First-principles data

When Ag substituting for Pt (next to 4 Fe and 8 Ni) in Fe4Pt5Ni7 [P-4m2] (10% Ag) is calculated with GGA-PBEsol, the cell length a is 3.661 Å, the lattice parameter c is 14.71 Å, the average of the 12 shortest interatomic distances from the doping site is 2.596 Å and the lattice volume change on a per-atom basis is 0.402 %.